{"formula": "VO(NO3)2", "sg": "P4/ncc", "xc": "r²SCAN+U+rVV10", "energy of formation [eV/atom]": -0.87}
{"formula": "HfNb2O7", "sg": "Ima2", "xc": "r²SCAN+rVV10", "energy of formation [eV/atom]": -3.17}
{"formula": "MnGaSi", "sg": "P4/mmm", "case": "without spin polarization", "xc": "r²SCAN", "energy of formation [eV/atom]": -0.04}
{"formula": "Nb3N", "sg": "Pnma", "xc": "r²SCAN", "energy of formation [eV/atom]": -0.71}
{"formula": "CdGaBiSe", "sg": "P63mc", "xc": "r²SCAN+D4", "energy of formation [eV/atom]": -0.35}
{"formula": "HgCoS2", "sg": "R3m", "xc": "r²SCAN", "energy of formation [eV/atom]": -0.30}
{"formula": "CrMoF7", "sg": "P21/c", "xc": "r²SCAN+U+rVV10", "energy of formation [eV/atom]": -2.83}
{"formula": "Ti5Cu8Ga3", "sg": "Pm-3m", "xc": "r²SCAN", "energy of formation [eV/atom]": -0.20}
{"formula": "TaSbO5", "sg": "Cc", "case": "without spin polarization", "xc": "r²SCAN+rVV10", "energy of formation [eV/atom]": -2.33}
{"formula": "CuCd4O5", "sg": "C2/m", "xc": "r²SCAN+U", "energy of formation [eV/atom]": -1.13}
{"formula": "NaCaCrVO4", "sg": "P2/m", "xc": "r²SCAN", "energy of formation [eV/atom]": -2.48}
{"formula": "CuTiTaO5", "sg": "P21/c", "xc": "r²SCAN", "energy of formation [eV/atom]": -2.65}
{"formula": "Al2ZrO5", "sg": "C2/c", "xc": "r²SCAN", "energy of formation [eV/atom]": -3.30}
{"formula": "Sc2VC2", "sg": "P-3m1", "case": "without spin polarization", "xc": "r²SCAN", "energy of formation [eV/atom]": -0.56}
{"formula": "Pb2AlOsO6", "sg": "Fm-3m", "xc": "r²SCAN", "energy of formation [eV/atom]": -1.68}
{"formula": "Mg3Rh2Sb4", "sg": "Cc", "xc": "r²SCAN+rVV10", "energy of formation [eV/atom]": -0.38}
{"formula": "Mg3MnCoNi", "sg": "F-43m", "xc": "r²SCAN", "energy of formation [eV/atom]": -0.07}
{"formula": "Na2Ga2Te3", "sg": "C2/m", "xc": "r²SCAN", "energy of formation [eV/atom]": -0.77}
{"formula": "Zn4SiN4", "sg": "Pnma", "xc": "r²SCAN", "energy of formation [eV/atom]": -0.37}
{"formula": "LaZnO2", "sg": "P21/m", "xc": "r²SCAN", "energy of formation [eV/atom]": -2.64}
{"formula": "Li2MnGeO4", "sg": "Pmn21", "xc": "r²SCAN+U", "energy of formation [eV/atom]": -2.18}
{"formula": "chalcopyrite MgSiN2", "sg": "I-42d", "xc": "r²SCAN", "energy of formation [eV/atom]": -1.34}
{"formula": "InAlNbSe5", "sg": "C2/m", "xc": "r²SCAN+rVV10", "energy of formation [eV/atom]": -0.82}
{"formula": "Sr6Ge", "sg": "P21/c", "xc": "r²SCAN", "energy of formation [eV/atom]": -0.27}